Simulation summary

[a learned potential] melt-quenched amorphous Si0.37Y0.36Al0.27Ox: mass density (ρ) = 3.573 g/cm³, total atomic number density = 75.36 atoms/nm³, mean cation co-ordination number = 5.026
[r2SCAN+rVV10] zinc tungsten silicon oxide glass (Zn₀.₆₄W₀.₂Si₀.₁₆O₁.₅₆) (remark: a learned potential made the glass): mass density (ρ) = 5.408 g/cm³, elastic modulus (E) = 67.9 GPa, mean number of nearest neighbours around a cation = 4.47, mean bond distance = 1.900 angstrom, energy of formation ΔEf = -2.05 eV atom⁻¹
[r2SCAN+rVV10] As-Te-Sn-Sb glass (30 at.% Te, 15 at.% Sn and 5 at.% Sb, balance As) (remark: a learned potential made the glass): mass density (ρ) = 5.567 g/cm³, elastic modulus (E) = 26.8 GPa, mean coordination number = 2.93, mean bond distance = 2.713 angstrom, energy of formation ΔEf = 0.0453 eV atom⁻¹
[r2SCAN+rVV10] amorphous As20Ge15Se45Te20 (remark: a learned potential made the glass): mass density (ρ) = 4.625 g/cm³, elastic modulus (E) = 15.8 GPa, mean coordination number = 2.51, mean bond distance = 2.474 angstrom, energy of formation ΔEf = -0.0663 eV atom⁻¹
[r2SCAN+rVV10] amorphous Si65La30B5 oxide (remark: a learned potential made the glass): mass density (ρ) = 3.733 g/cm³, elastic modulus (E) = 64.3 GPa, mean number of nearest neighbours around a cation = 4.83, mean bond distance = 1.997 angstrom, energy of formation ΔEf = -3.20 eV atom⁻¹
[r2SCAN+rVV10] AlSiON glass (20.7 at.% Al, 20.7 at.% Si, 31.1 at.% O and 27.6 at.% N) (remark: a learned potential made the glass): mass density (ρ) = 3.008 g/cm³, elastic modulus (E) = 185 GPa, mean number of nearest neighbours around a cation = 4.18, mean bond distance = 1.779 angstrom, energy of formation ΔEf = -2.13 eV atom⁻¹
[r2SCAN+rVV10] zinc germanium gallium aluminum oxide glass (Zn₀.₅₂Ge₀.₃Ga₀.₁₂Al₀.₀₆O₁.₃₉) (remark: a learned potential made the glass): mass density (ρ) = 4.953 g/cm³, elastic modulus (E) = 87.4 GPa, mean number of nearest neighbours around a cation = 4.40, mean bond distance = 1.906 angstrom, energy of formation ΔEf = -1.80 eV atom⁻¹
[r2SCAN+rVV10] SiAlBON glass (18 at.% Si, 14 at.% Al, 8 at.% B, 42 at.% O and 18 at.% N) (remark: a learned potential made the glass): mass density (ρ) = 2.675 g/cm³, elastic modulus (E) = 121 GPa, mean number of nearest neighbours around a cation = 3.90, mean bond distance = 1.689 angstrom, energy of formation ΔEf = -2.32 eV atom⁻¹
[r2SCAN+rVV10] Te-S-P-Ge glass (33 at.% S, 15 at.% P and 5 at.% Ge, balance Te) (remark: a learned potential made the glass): mass density (ρ) = 4.239 g/cm³, elastic modulus (E) = 18.7 GPa, mean coordination number = 2.36, mean bond distance = 2.466 angstrom, energy of formation ΔEf = -0.00647 eV atom⁻¹
[r2SCAN+rVV10] Sb-S-Te glass (39 at.% S and 17 at.% Te, balance Sb) (remark: a learned potential made the glass): mass density (ρ) = 4.871 g/cm³, elastic modulus (E) = 22.0 GPa, mean coordination number = 2.56, mean bond distance = 2.643 angstrom, energy of formation ΔEf = -0.126 eV atom⁻¹
[r2SCAN+rVV10] ITO glass (In:Sn = 53:47) (remark: a learned potential made the glass): mass density (ρ) = 6.711 g/cm³, elastic modulus (E) = 114 GPa, mean number of nearest neighbours around a cation = 5.77, mean bond distance = 2.117 angstrom, energy of formation ΔEf = -1.77 eV atom⁻¹
[DFT-r2SCAN] glassy Co-Fe-B-Al (27 at.% Fe, 22 at.% B and 8 at.% Al, balance Co) (remark: a learned potential made the glass): mass density (ρ) = 7.351 g/cm³, mean coordination number = 12.1, mean bond distance = 2.439 angstrom, energy of formation ΔEf = -0.0442 eV atom⁻¹
[r2SCAN+rVV10] amorphous Ge23Ag21S30Te26 (remark: a learned potential made the glass): mass density (ρ) = 5.233 g/cm³, elastic modulus (E) = 30.3 GPa, mean coordination number = 3.64, mean bond distance = 2.603 angstrom, energy of formation ΔEf = -0.0980 eV atom⁻¹
[r2SCAN+rVV10] HfSiAlON glass (29.3 at.% Hf, 6.2 at.% Si, 3.5 at.% Al, 30.5 at.% O and 30.5 at.% N) (remark: a learned potential made the glass): mass density (ρ) = 8.576 g/cm³, elastic modulus (E) = 158 GPa, mean number of nearest neighbours around a cation = 5.49, mean bond distance = 2.071 angstrom, energy of formation ΔEf = -2.52 eV atom⁻¹
[r2SCAN+rVV10] Se-In-Ge-As glass (20 at.% In, 10 at.% Ge and 6 at.% As, balance Se) (remark: a learned potential made the glass): mass density (ρ) = 4.942 g/cm³, elastic modulus (E) = 24.4 GPa, mean coordination number = 3.09, mean bond distance = 2.565 angstrom, energy of formation ΔEf = -0.348 eV atom⁻¹
[DFT-r2SCAN] amorphous Co73B20Ge7 (remark: a learned potential made the glass): mass density (ρ) = 8.337 g/cm³, mean coordination number = 12.0, mean bond distance = 2.414 angstrom, energy of formation ΔEf = 0.0327 eV atom⁻¹
[r2SCAN+rVV10] AlYBON glass (35.5 at.% Al, 5.5 at.% Y, 4.5 at.% B, 27.3 at.% O and 27.3 at.% N) (remark: a learned potential made the glass): mass density (ρ) = 3.307 g/cm³, elastic modulus (E) = 171 GPa, mean number of nearest neighbours around a cation = 4.24, mean bond distance = 1.904 angstrom, energy of formation ΔEf = -2.25 eV atom⁻¹
[r2SCAN+rVV10] amorphous Si38Mg37Al25 oxide (remark: a learned potential made the glass): mass density (ρ) = 2.788 g/cm³, elastic modulus (E) = 99.4 GPa, mean number of nearest neighbours around a cation = 4.39, mean bond distance = 1.832 angstrom, energy of formation ΔEf = -3.04 eV atom⁻¹
[DFT-r2SCAN] glassy Co-B (17 at.% B, balance Co) (remark: a learned potential made the glass): mass density (ρ) = 8.483 g/cm³, mean coordination number = 12.2, mean bond distance = 2.418 angstrom, energy of formation ΔEf = 0.0514 eV atom⁻¹
[r2SCAN+rVV10] S-As-Ge glass (26 at.% As and 18 at.% Ge, balance S) (remark: a learned potential made the glass): mass density (ρ) = 3.043 g/cm³, elastic modulus (E) = 16.5 GPa, mean coordination number = 2.62, mean bond distance = 2.287 angstrom, energy of formation ΔEf = -0.158 eV atom⁻¹
[DFT-r2SCAN] glassy Co-B-Ta (14 at.% B and 5 at.% Ta, balance Co) (remark: a learned potential made the glass): mass density (ρ) = 9.262 g/cm³, mean coordination number = 12.3, mean bond distance = 2.457 angstrom, energy of formation ΔEf = 0.0422 eV atom⁻¹
[r2SCAN+rVV10] amorphous Zn60Ge26Al14 oxide (remark: a learned potential made the glass): mass density (ρ) = 4.904 g/cm³, elastic modulus (E) = 91.6 GPa, mean number of nearest neighbours around a cation = 4.38, mean bond distance = 1.910 angstrom, energy of formation ΔEf = -1.89 eV atom⁻¹
[r2SCAN+rVV10] As₄Te₅Se glass (remark: a learned potential made the glass): mass density (ρ) = 5.255 g/cm³, elastic modulus (E) = 19.9 GPa, mean coordination number = 2.48, mean bond distance = 2.625 angstrom, energy of formation ΔEf = 0.0931 eV atom⁻¹
[r2SCAN+rVV10] germanium titanium niobium hafnium oxide glass (Ge₀.₄₂Ti₀.₂₇Nb₀.₁₉Hf₀.₁₂O₂.₀₉₅) (remark: a learned potential made the glass): mass density (ρ) = 4.609 g/cm³, elastic modulus (E) = 74.7 GPa, mean number of nearest neighbours around a cation = 4.95, mean bond distance = 1.889 angstrom, energy of formation ΔEf = -2.59 eV atom⁻¹
[a learned potential] aluminum yttrium silicon oxide glass (Al₀.₅₇Y₀.₃₆Si₀.₀₇O₁.₅₃₅): mass density (ρ) = 3.819 g/cm³, total atomic number density = 78.88 atoms/nm³, mean cation co-ordination number = 5.106
[r2SCAN+rVV10] amorphous Si50Al24Y16Ca10 oxide (remark: a learned potential made the glass): mass density (ρ) = 3.048 g/cm³, elastic modulus (E) = 85.4 GPa, mean number of nearest neighbours around a cation = 4.62, mean bond distance = 1.907 angstrom, energy of formation ΔEf = -3.21 eV atom⁻¹
[r2SCAN+rVV10] tantalum titanium lead oxide glass (Ta₀.₅Ti₀.₃₅Pb₀.₁₅O₂.₁) (remark: a learned potential made the glass): mass density (ρ) = 6.748 g/cm³, elastic modulus (E) = 79.6 GPa, mean number of nearest neighbours around a cation = 5.77, mean bond distance = 2.071 angstrom, energy of formation ΔEf = -2.96 eV atom⁻¹
[DFT-r2SCAN] glassy Fe-Co-B-W (30 at.% Co, 17 at.% B and 14 at.% W, balance Fe) (remark: a learned potential made the glass): mass density (ρ) = 10.08 g/cm³, mean coordination number = 12.3, mean bond distance = 2.508 angstrom, energy of formation ΔEf = 0.105 eV atom⁻¹
[r2SCAN+rVV10] SiBLaON glass (30.3 at.% Si, 6.2 at.% B, 4.5 at.% La, 23.6 at.% O and 35.4 at.% N) (remark: a learned potential made the glass): mass density (ρ) = 3.229 g/cm³, elastic modulus (E) = 143 GPa, mean number of nearest neighbours around a cation = 4.17, mean bond distance = 1.834 angstrom, energy of formation ΔEf = -1.81 eV atom⁻¹
[r2SCAN+rVV10] indium zinc silicon oxide glass (In₀.₇Zn₀.₁₆Si₀.₁₄O₁.₄₉) (remark: a learned potential made the glass): mass density (ρ) = 6.106 g/cm³, elastic modulus (E) = 102 GPa, mean number of nearest neighbours around a cation = 5.22, mean bond distance = 2.079 angstrom, energy of formation ΔEf = -1.95 eV atom⁻¹
[DFT-r2SCAN] glassy Fe-B-Co (10 at.% B and 9 at.% Co, balance Fe) (remark: a learned potential made the glass): mass density (ρ) = 7.574 g/cm³, mean coordination number = 12.4, mean bond distance = 2.526 angstrom, energy of formation ΔEf = 0.0802 eV atom⁻¹
[r2SCAN+rVV10] Se-Ge glass (24 at.% Ge, balance Se) (remark: a learned potential made the glass): mass density (ρ) = 4.117 g/cm³, elastic modulus (E) = 13.7 GPa, mean coordination number = 2.48, mean bond distance = 2.376 angstrom, energy of formation ΔEf = -0.136 eV atom⁻¹